We ran DFT-r2SCAN on Cd$_2$SnGeO$_6$ (space group #146) and found that its volume per atom is 11 A^3/atom. We ran DFT (LDA) on Cs$_2$TlNiF$_6$ (space group #225) and found that its volume per atom is 16 A^3/atom. We ran DFT-PBEsol on MgCu2-type ScAl$_2$ (biaxial ε$_∥$ = +1.5%, (001) plane) and found that its volume per atom is 18 A^3/atom. When C15b HfNi$_5$ (P = 10 GPa) is calculated with DFT-PBE, the volume per atom is 12 A^3/atom.